Simulation summary

At the r2SCAN+rVV10 level, a ferroelectric o-phase (Pca21) Hf0.5Zr0.5O2 (001) layer between two grounded O-terminated RuO2 (100) contacts (8 cation planes thick, ordered alloy, rutile RuO2 strained to fit the film, abrupt single-domain model, polarization counted from cubic fluorite, with 1/2 H added for each outermost cation at its top interface, polarized toward the top interface, planes counted from the interface that the polarization points away from) (remark: not checked against measurements; an electrode reconstructed) shows a density of states at the Fermi level in cation plane 1 of 0.055 per eV per cation, a density of states at the Fermi level in cation plane 2 of 0.0034 per eV per cation, a density of states at the Fermi level in cation plane 3 of 0.00044 per eV per cation, a density of states at the Fermi level in cation plane 4 of 3.2e-05 per eV per cation, a density of states at the Fermi level in cation plane 5 of 1e-05 per eV per cation and a density of states at the Fermi level in cation plane 6 of 9.7e-05 per eV per cation.
According to G0W0@ωB97X-D3(BJ)//ωB97X-D3(BJ), gaseous Rh(dmae)2 (name: bis(2-dimethylaminoethoxo)rhodium) (remark: not checked against measurements) has a binding energy of occupied level 19 (counted from the highest, with levels of like energy grouped) of 13.5 eV, a binding energy of occupied level 20 (counted from the highest, with levels of like energy grouped) of 14.1 eV, a binding energy of occupied level 21 (counted from the highest, with levels of like energy grouped) of 14.3 eV, a binding energy of occupied level 22 (counted from the highest, with levels of like energy grouped) of 14.4 eV, a binding energy of occupied level 23 (counted from the highest, with levels of like energy grouped) of 14.9 eV and a binding energy of occupied level 24 (counted from the highest, with levels of like energy grouped) of 15.8 eV.